Calculations on NiLa2SiN (P21/m) with r2SCAN yield a worst-axis resistivity scaling figure of merit ρ0 × λ of 87.8 ×10⁻¹⁶ Ω m².

Calculations on Ir2La5Ge5 (C2/m) with r2SCAN yield a worst-axis resistivity scaling figure of merit ρ0 × λ of 48.6 ×10⁻¹⁶ Ω m².

With r2SCAN, we obtain for AgPt6Rh (P4/mmm) a worst-axis resistivity scaling figure of merit ρ0 × λ of 9.18 ×10⁻¹⁶ Ω m² and a current spin polarization of 17 %.

With r2SCAN, we obtain for Rh3Mg2Sb2 (R3m) a worst-axis resistivity scaling figure of merit ρ0 × λ of 52.5 ×10⁻¹⁶ Ω m².

Calculations on Al14W (P42/mnm) with r2SCAN yield a worst-axis resistivity scaling figure of merit ρ0 × λ of 19.2 ×10⁻¹⁶ Ω m².

With r2SCAN, we obtain for BaSrGa4 (P6/mmm) a worst-axis resistivity scaling figure of merit ρ0 × λ of 65.7 ×10⁻¹⁶ Ω m².

Calculations on Sr2RhAu3Ge4 (P-4m2) with r2SCAN yield a worst-axis resistivity scaling figure of merit ρ0 × λ of 48.4 ×10⁻¹⁶ Ω m².

Calculations on ScCoIrSi2 (I-4m2) with r2SCAN yield a worst-axis resistivity scaling figure of merit ρ0 × λ of 18.2 ×10⁻¹⁶ Ω m².

With r2SCAN+rVV10, we obtain for GaInTe (P3m1) a worst-axis resistivity scaling figure of merit ρ0 × λ of 20.3 ×10⁻¹⁶ Ω m².

Calculations on HfZr2Sn (P4/mmm) with r2SCAN yield a worst-axis resistivity scaling figure of merit ρ0 × λ of 14.0 ×10⁻¹⁶ Ω m².

With r2SCAN, we obtain for Pt4PdTa (C2/m) a worst-axis resistivity scaling figure of merit ρ0 × λ of 15.7 ×10⁻¹⁶ Ω m².

With r2SCAN, we obtain for SnAlTi4N2 (P-6m2) a worst-axis resistivity scaling figure of merit ρ0 × λ of 25.1 ×10⁻¹⁶ Ω m².

Calculations on NiBr3 (R-3) with r2SCAN+U+rVV10 yield a worst-axis resistivity scaling figure of merit ρ0 × λ of 125 ×10⁻¹⁶ Ω m² and a current spin polarization of 100 %.

With r2SCAN, we obtain for SnLa5Si2 (I4/mcm) a worst-axis resistivity scaling figure of merit ρ0 × λ of 49.8 ×10⁻¹⁶ Ω m² and a current spin polarization of 24 %.

With r2SCAN, we obtain for CuMg3Ca4 (P4/mmm) a worst-axis resistivity scaling figure of merit ρ0 × λ of 14.2 ×10⁻¹⁶ Ω m².

Calculations on ZnRh3Y2 (R-3m) with r2SCAN yield a worst-axis resistivity scaling figure of merit ρ0 × λ of 15.0 ×10⁻¹⁶ Ω m².

Calculations on SnZn2Ag4 (I4/mmm) with r2SCAN yield a worst-axis resistivity scaling figure of merit ρ0 × λ of 11.7 ×10⁻¹⁶ Ω m².

With r2SCAN, we obtain for La4Zn2Ga (R-3m) a worst-axis resistivity scaling figure of merit ρ0 × λ of 28.4 ×10⁻¹⁶ Ω m².

With r2SCAN+U+rVV10, we obtain for AuMn2I8 (C2/m) a worst-axis resistivity scaling figure of merit ρ0 × λ of 750 ×10⁻¹⁶ Ω m² and a current spin polarization of 100 %.

With r2SCAN, we obtain for CuAg3Sb3Se8 (R-3m) a worst-axis resistivity scaling figure of merit ρ0 × λ of 37.4 ×10⁻¹⁶ Ω m² and a current spin polarization of 30 %.

With r2SCAN, we obtain for MgAu2 (C2/m) a worst-axis resistivity scaling figure of merit ρ0 × λ of 11.5 ×10⁻¹⁶ Ω m².

Calculations on Cu7Te4 (P-3m1) with r2SCAN yield a worst-axis resistivity scaling figure of merit ρ0 × λ of 108 ×10⁻¹⁶ Ω m².

With r2SCAN, we obtain for Co2La2Br (P-6m2) a worst-axis resistivity scaling figure of merit ρ0 × λ of 102 ×10⁻¹⁶ Ω m² and a current spin polarization of -10 %.

Calculations on AuPtPd2Mg4 (R-3m) with r2SCAN yield a worst-axis resistivity scaling figure of merit ρ0 × λ of 9.71 ×10⁻¹⁶ Ω m².

Calculations on La2Rh4Ge3Bi (P-4m2) with r2SCAN yield a worst-axis resistivity scaling figure of merit ρ0 × λ of 47.4 ×10⁻¹⁶ Ω m².

Calculations on WTa (P4/nmm) with r2SCAN yield a worst-axis resistivity scaling figure of merit ρ0 × λ of 7.89 ×10⁻¹⁶ Ω m².

Calculations on CuNi6Mo (P4/mmm) with r2SCAN yield a worst-axis resistivity scaling figure of merit ρ0 × λ of 22.7 ×10⁻¹⁶ Ω m² and a current spin polarization of -15 %.

Calculations on Ta4RhSi (P4/mcc) with r2SCAN yield a worst-axis resistivity scaling figure of merit ρ0 × λ of 19.1 ×10⁻¹⁶ Ω m².

Calculations on Rh3BaGe2 (Imma) with r2SCAN yield a worst-axis resistivity scaling figure of merit ρ0 × λ of 43.9 ×10⁻¹⁶ Ω m².

Calculations on Al2Zn3Sr (Cmcm) with r2SCAN yield a worst-axis resistivity scaling figure of merit ρ0 × λ of 48.0 ×10⁻¹⁶ Ω m².

Calculations on Al3Ga2Zn2 (C2/m) with r2SCAN yield a worst-axis resistivity scaling figure of merit ρ0 × λ of 6.99 ×10⁻¹⁶ Ω m².

With r2SCAN, we obtain for ZnAg5La6 (Immm) a worst-axis resistivity scaling figure of merit ρ0 × λ of 16.7 ×10⁻¹⁶ Ω m².